Simulation summary

At the r2SCAN+rVV10 level, Rh on Ge's site in Ge4SeS3 (P-1) (an ordered alloy, on the 2i site with 2 S + 1 Se neighbours at a mean 2.48 Å) (remark: this charge state isn't settled) shows a shortest Rh–S separation, defect charge -1 of 2.32 angstrom and a rhodium displacement from the lattice site in the -1 charge state of 0.90 angstrom.